Simulation summary

According to r²SCAN, Ni6Sn2Si in P-62m has a shear modulus of 46 GPa and a Young's modulus of 125 GPa.
At the r²SCAN level, TiIrO4 in Cmmm shows a shear modulus of 105 GPa and a Young's modulus of 279 GPa.
At the r2SCAN+rVV10 level, Rb2Co3Ga13 in Pmma, no. 51 shows a shear modulus of 37 GPa and a Young's modulus of 90 GPa.
According to r²SCAN, NaY2Al7C7 in P63/mmc has a shear modulus of 107 GPa and a Young's modulus of 252 GPa.
According to r²SCAN, HgTiO3 in C2/m, no. 12 has a shear modulus of 39 GPa and a Young's modulus of 107 GPa.
According to GGA-PBEsol, ScNbO4 in C2/m, no. 12 has a shear modulus of 52 GPa and a Young's modulus of 140 GPa.
According to r²SCAN, NdIr2Si2 in I4/mmm has a shear modulus of 113 GPa and a Young's modulus of 278 GPa.
At the r²SCAN level, Cu3Sc2GaO6 in P6322, no. 182 shows a shear modulus of 52 GPa and a Young's modulus of 140 GPa.
According to r²SCAN, Ti6Al4Bi in P4/nmm, no. 129 has a shear modulus of 46 GPa and a Young's modulus of 122 GPa.
According to r2SCAN+U, α-VO(SO4) in P4/n, no. 85 has a shear modulus of 49 GPa and a Young's modulus of 112 GPa.
According to r²SCAN, KCa2LaFe2O6(TeO3) in P21, no. 4 has a shear modulus of 26 GPa and a Young's modulus of 66 GPa.
According to r2SCAN+rVV10, SrCdAs2 in Pnma, no. 62 has a shear modulus of 31 GPa and a Young's modulus of 77 GPa.